Calculated properties

A free-standing (110) slab, 0.75 nm thick, of CoSi2 in Fm-3m, cubic (4 atomic layers thick, top surface covered by an ordered oxygen overlayer at 5 atoms nm⁻²) was studied in PBEsol on rescaled r2SCAN geometries, where its density of states at the Fermi energy per conductor atom equals 0.517 states/(eV atom).

A free-standing (100) slab, 1.14 nm thick, of Rh in Fm-3m, cubic (6 atomic layers thick, top surface covered by an ordered oxygen overlayer at 6.9 atoms nm⁻²) was studied in r2SCAN, where its density of states at the Fermi energy per conductor atom equals 1.42 states/(eV atom).

A free-standing (112) slab, 0.45 nm thick, of TaAs in I4_1md, tetragonal (thickness: 4 atomic layers, surfaces: nonequivalent, top termination: Ta) was studied in PBEsol + non-self-consistent spin-orbit coupling on rescaled r2SCAN geometries, where its N(EF) equals 0.0959 states/(eV atom).

Within r2SCAN, a free-standing 1.71 nm diameter [100] nanowire of NiAl in Pm-3m (56 atoms per repeat, as Al28Ni28) is found to have a N(EF) of 0.512 states/(eV atom).

Within PBEsol + non-self-consistent spin-orbit coupling on rescaled r2SCAN geometries, a free-standing (100) slab, 1.83 nm thick, of Nb in Im-3m, cubic (number of atomic layers N = 11) is found to have a N(EF) of 1.12 states/(eV atom).

Randomly distributed N interstitials in IrAl in Pm-3m, cubic (concentration of 6.1 per 100 lattice sites, initially placed at the site identified by a DFT search) was studied in PBEsol (remark: the interstitials may not be on their most stable site; many interstitials left their starting site; a cell changed shape, which a film might not allow; not fully relaxed), where its N(EF) equals 0.22 states/(eV atom).

Within RPBE on rescaled r2SCAN geometries, a free-standing 1.12 nm thick (100) film of PtSi in Pnma (16 atomic layers, both faces Si-terminated and cut 0.96 Å above the next Pt layer) is found to have a N(EF) of 0.231 states/(eV atom).

Within PBEsol, randomly distributed O interstitials in NiSi in Pnma, orthorhombic (concentration of 6.2 per 100 host sites) (remark: a cell changed shape, which a film might not allow; not fully relaxed) is found to have a N(EF) of 0.31 states/(eV atom).

Silicon atoms randomly occupying nickel lattice sites in Ni2Si in Pnma, orthorhombic (12.0 defects per 100 lattice sites, i.e. 18% of the Ni sublattice) was studied in PBEsol (remark: many defects may have changed form on relaxing; a cell changed shape, which a film might not allow), where its N(EF) equals 0.42 states/(eV atom).

Within LDA on PBEsol geometries, randomly distributed Si vacancies in RhSi in Pnma, orthorhombic (6.0 defects per 100 lattice sites, i.e. 12% of the Si sublattice) (remark: a cell changed shape, which a film might not allow) is found to have a N(EF) of 0.38 states/(eV atom).

Within r2SCAN, a free-standing [2-1-10] nanowire (d = 0.43 nm) of WC in P-6m2, hexagonal (modeled as a periodic W2C2 cell of 4 atoms) (remark: partly reconstructed from the ideal cut; another spin state competes) is found to have a N(EF) of 0.500 states/(eV atom).

Within PBEsol, carbon atoms randomly occupying nitrogen lattice sites in TaN in Fm-3m, cubic (2.9 defects per 100 lattice sites, i.e. 6% of the N sublattice) (remark: the perfect host distorts too) is found to have a N(EF) of 0.28 states/(eV atom).

Randomly placed Si vacancies in Mo5Si3 in I4/mcm (6.2 per 100 lattice sites, or 17% of the Si sites) was studied in r2SCAN on PBEsol geometries, where its N(EF) equals 0.63 states/(eV atom).

A free-standing [0001] nanowire (d = 0.46 nm) of Os in P6_3/mmc, hexagonal (5 atoms in one repeat length) was studied in RPBE on rescaled r2SCAN geometries (remark: the relaxation wasn't fully converged; functionals differ widely on its moments), where its N(EF) equals 0.893 states/(eV atom).

Within r2SCAN, a free-standing (110) slab, 1.09 nm thick, of Ir in Fm-3m, cubic (8 atomic layers thick, top surface covered by an ordered oxygen overlayer at 9.5 atoms nm⁻²) is found to have a density of states at the Fermi energy per conductor atom of 1.18 states/(eV atom).

A free-standing 1.75 nm thick (0001) film of MoP in P-6m2 (11 atomic layers, both faces P-terminated) was studied in RPBE on rescaled r2SCAN geometries, where its N(EF) equals 0.539 states/(eV atom).